1. Ni(iPr-dad)2 adsorbed on Al/Ni-terminated NiAl(110) precovered with 12.2 Al per nm², 1.64 nm² cell, iPr-dad: 1,4-diisopropyl-1,4-diazabutadiene: rev-vdW-DF2 (remark: this method missed its lab check on clean surfaces) adsorption energy (negative if bound) -1.19 eV
2. Br₂ adsorbate on a substrate-free MoS₂ monolayer, coverage 0.72 per nm², intact: ωB97M-V//r2SCAN+rVV10 (remark: not checked against measurements) adsorption energy (negative if bound) -0.20 eV
3. SiCl₄ on the Si-terminated C49-TiSi₂(021) surface (a < c < b): RPBE//rev-vdW-DF2 (remark: the same calculation in rev-vdW-DF2 missed its lab check) adsorption energy (negative if bound) 0.19 eV, formation energy (against HCl(g), SiH4(g) and H2(g)) -2.56 eV
4. AlMe2Cl adsorbed on hydroxylated α-Al2O3(1-102), with 4.1 terminal OH and 4.1 bridging OH per nm², coverage 0.82 per nm², intact: rev-vdW-DF2//r2SCAN+rVV10 (remark: not checked against measurements; counts from the monomer, though the vapour can be largely dimers) adsorption energy (negative if bound) -2.08 eV